DFT results

* H interstitial in amorphous InGaZnO$_{4}$, 168-atom model no. 2, E$_{F}$ = E$_{CBM}$, chemical potential from ½H$_{2}$: HSE06 (relaxed in HSE06) (remark: a learned potential made the glass; not checked against measurements) E$_{f}$ at the most stable site (q = +1) -0.86 eV, minimum E$_{form}$ over sites (q = -1, non-hydride structures omitted at q = -1) 0.66 eV, defect formation energy at the lowest-energy site (q = -1, OH beside two trapped electrons) 0.46 eV